Calculated properties

Calculations on RuCp2 adsorbed on hydroxylated bixbyite Y2O3(111), with 3.1 bridging OH per nm² (associative (non-dissociative) adsorption at 0.52 nm⁻²) with r2SCAN+rVV10 yield a shortest bond from adsorbate H to surface Y of 2.65 Å and a largest Ru-C bond length change upon adsorption of 0.023 Å.